| Compound | Space group | Case | Method | Remark | Change in relaxed work of separation per Al atom (bulk-to-surface segregation energy, negative if embrittling) [eV] | Relative change in relaxed work of separation with respect to the pure crystal [%] |
|---|---|---|---|---|---|---|
| copper | Fm$\bar{3}$m | cleavage along a (111) plane doped with Al at Cu sites, Γ_Al = 4.52 nm⁻² (1 per 4 primitive 2D cells), cell charge q = 0, cleaved between atomic planes spaced by 2.06 Å | r2SCAN | this method missed its lab check | -0.24 | -5.6 |